Compound; Space group; System; Functional; Remark; net magnetic moment μ [Bohr magnetons per atom]; measured
V2MnFe; No. 123; -; PBEsol; -; 0.1; -
VSe; P63/mmc; -; SCAN; not the ground state; 1.4; -
Mn3CuAu2Sn2; Amm2; +2% uniaxial strain along [100]; PBEsol; -; 1.3; -
BiFeO3; R3c; -1.5% biaxial strain in the (0001) plane; HSEsol; not the ground state; 1.0; BiFeO3 (perovskite): saturation moment per atom = 0.01 μB (in a saturating field, 5 K, weak ferromagnetism of canted antiferromagnet, epitaxial film, SQUID magnetometry)